## ScCuOS (R-3m), (11-20) surface, 9.0 Å film
DFT (PBEsol) results
ionization potential: 4.73 eV

## trigonal ordered Ga0.75Al0.25P0.25Sb0.75 (P3m1), (11-20) surface plane, 10.5 Å film
r2SCAN meta-GGA results
ionization potential: 4.96 eV